Computed values

[HSE06] Sr₂LaF₇ [#156]: calculated band gap = 8.59 eV
[r²SCAN] Ru₂ZrGa [#225]: plasma frequency = 4.69 eV, rms Fermi velocity = 3.78 ×10⁵ m/s, resistivity times mean free path = 9.08 ×10⁻¹⁶ Ω m²
[r2SCAN+rVV10] Rb₃AcU₂Te₆ [#12]: site moments (U) = 2.85 μB
[r2SCAN+rVV10] Rb₃Dy₃HfSe₈ [#166]: electron density of states mass = 0.63 m_e, effective density of conduction states at 300 K = 1.2e+19 per cm³, distance to the next conduction band = 0.20 eV, hole mass = 0.68 m_e, hole density of states mass = 1.6 m_e, effective density of valence states at 300 K = 5.2e+19 per cm³